Compound & Space group & System & Functional & Remark & Result \\
\hline
Zn3Al3Sb2AsSe3 & Cm & - & HSE06 hybrid DFT & - & formation energy referenced to the R3m phases of ZnAlAsSe and ZnAlSbSe 1.423 meV atom⁻¹ \\
Li3SbSeS3 & Cm & - & r2SCAN meta-GGA & - & cell volume per atom 22.6 Å³ per atom \\
Y2Sc3AgSe8 & R3m & - & HSE06 hybrid DFT & - & ΔE_f -1.80 eV per atom \\
MgZnO2 & Pmmn & - & DFT-LDA & doubtful: it includes the strain energy of another functional's geometry & ΔE_f -2.33 eV per atom \\
RbYS2 & R-3m & with the lattice vectors of CsYS2 & r2SCAN meta-GGA & - & static dielectric constant κ 12.5 \\
CaSiF6 (calcium fluorosilicate) & Fm-3m & - & DFT (PBEsol) & - & electron effective mass 0.62 m₀ \\
AuZn5 & P-62m & -0.5% biaxial strain parallel to (0001) & HSE06 hybrid DFT & - & density of electronic states g(E) within roughly 0.2 eV on either side of the Fermi level 0.149 states/eV per atom; strain energy E_s 0.320 meV atom⁻¹; mean in-plane normal stress in the tension-positive convention -0.593 GPa \\
TiMo5Al2C4 & P3m1 & - & PET-OMAD-S (machine-learned potential) & - & ΔE_f -0.24 eV per atom \\
SrGaAlS4 & P4/nbm & - & DFT (PBEsol) & - & softest optical mode frequency at q = 0 (negative if unstable) 58.14 cm-1; relative permittivity ε_r (electronic contribution, averaged over directions) 5.211; n_avg (long-wavelength limit, mean over directions) 2.283; optical anisotropy Δn (n_e − n_o) 0.203 \\
V7W & I4/mmm & - & HSE06 hybrid DFT & - & softest optical mode frequency at q = 0 (negative if unstable) 122.5 cm-1 \\
CrB4 & Immm & -1.6% biaxial strain in the (001) plane & PET-OMAD-S (machine-learned potential) & - & strain energy E_s 7.248 meV atom⁻¹; mean in-plane normal stress in the tension-positive convention -10.39 GPa \\
HfSSe & P3m1 & -1% biaxial strain parallel to (0001) & r2SCAN+D3(BJ) & - & lattice strain perpendicular to the (0001) planes 0.427 % \\